| Compound | Symmetry | System | Theory | Remark | CO adsorption energy (RPBE) [eV] |
|---|---|---|---|---|---|
| Ca2PrPd3 | Cmmm | - | RPBE | relaxed again to a volume 9% larger than its try's | -0.77 |
| Sm2Mo2C3 (samarium molybdenum carbide) | No. 12 | (001) slab | RPBE | - | -1.67 |